First-principles data

Formula & Space group & Method & Remark & Result \\
\hline
GaNiTe & R$\bar{3}$m, #166 & r²SCAN+rVV10 & - & spectral reflectance R(λ) at 450 nm 45 %; spectral reflectance R(λ) at 550 nm 41 %; spectral reflectance R(λ) at 633 nm 46 %; spectral reflectance R(λ) at 650 nm 47 % \\
C2H6Ag2N12 & C2/c & r²SCAN+rVV10 & - & Pugh's ratio B/G 3.28; longitudinal elastic wave velocity (v$_{l}$) 3.48 km s⁻¹; v$_{t}$ 1.62 km s⁻¹; average acoustic velocity 1.82 km s⁻¹; θ$_{D}$ 251 K; glass limit of κ$_{lat}$ 0.80 W/mK \\
Al$_{3}$CoSc$_{3}$Ge$_{2}$ & P$\bar{6}$2m, #189 & r2SCAN & metallic, and in good metals electrons carry most of the heat & electronic heat conductivity λ$_{e}$ at 300 K by the Wiedemann–Franz–Lorenz law 22 W/mK; Pugh's ratio B/G 1.26; longitudinal elastic wave velocity (v$_{l}$) 7.00 km s⁻¹; v$_{t}$ 4.35 km s⁻¹; average acoustic velocity 4.80 km s⁻¹; θ$_{D}$ 558 K; glass limit of κ$_{lat}$ 1.3 W/mK \\
Pt$_{2}$ZrScLa$_{2}$ & Ibam, #72 & r2SCAN & - & atomic volume 25.4 A^3/atom \\